A substitutional gallium impurity at the aluminum site (site 1 of 3) in tetragonal Pt2NiAl3 (P-4m2) (1 in 12) was studied in HSE03, where its N(E) within ~0.4 eV of E_F equals 0.392 states/eV per atom.
Within r2SCAN+SOC, SnPd7Te8 (Cm) (far pair) is found to have a N(E) within ~0.4 eV of E_F of 0.538 states/eV per atom.
MnCo2Ga3 (P4/mmm) was studied in PBEsol, where its N(E) within ~0.4 eV of E_F equals 0.526 states/eV per atom, its DOS spin polarization near E_F equals -9.40 % and its maximum local spin moment equals 2.372 Bohr magnetons.
A substitutional palladium impurity at the copper site (6-fold site) in hexagonal ScCu5 (P6/mmm) (10% Pd) was studied in vdW-DF3-opt1, where its N(E) within ~0.4 eV of E_F equals 0.538 states/eV per atom.
Within WC, a neutral missing gallium atom (7-fold site) in triclinic CaPdGa11 (P-1) (26-atom cell) is found to have a N(E) within ~0.4 eV of E_F of 0.366 states/eV per atom.
A substitutional lead impurity at the tantalum site (next to 4 Mo and 4 W) in orthorhombic ordered TaW0.75Mo0.25 (Pmmm) (1 in 16) was studied in PBEsol, where its N(E) within ~0.4 eV of E_F equals 0.728 states/eV per atom.
A substitutional bismuth impurity at the germanium site (4-fold site) in orthorhombic Y2Pd4GaGe3 (C222) (1 in 9) was studied in HSE06, where its N(E) within ~0.4 eV of E_F equals 0.398 states/eV per atom.
Cu substituting for Ga in Ba3Ga2Si4 (C2/m) (1 in 6) was studied in HSE06, where its N(E) within ~0.4 eV of E_F equals 0.341 states/eV per atom.
tetragonal ZrPdAg (P4/nmm) was studied in SOGGA, where its N(E) within ~0.4 eV of E_F equals 0.615 states/eV per atom.
Within PBEsol, a neutral missing lanthanum atom (site 1 of 2) in orthorhombic La3PSe2 (Immm) (30-atom cell) is found to have a N(E) within ~0.4 eV of E_F of 0.408 states/eV per atom.
A substitutional zirconium impurity at the titanium site in cubic TiNb3 (Fm-3m) (1 in 8) was studied in PBEsol, where its N(E) within ~0.4 eV of E_F equals 1.594 states/eV per atom.
Within optB88-vdW, Sn substituting for Ge (4-fold site) in La2AgZn4Ge3 (C222) (1 in 9) is found to have a N(E) within ~0.4 eV of E_F of 0.312 states/eV per atom.